Calculated properties

second transition state in the aqueous cleavage of the Ge-Cl bond of Ge(OH)3-Cl by HCl, 3 further explicit waters, etchant at 1 mol/L, its parts already together, associative path; at this point: Ge-Cl breaks
functional: B3LYP-D4/C-PCM
r(Ge–Cl_leaving): 2.779 angstrom
magnitude of the imaginary wavenumber: 59 1/cm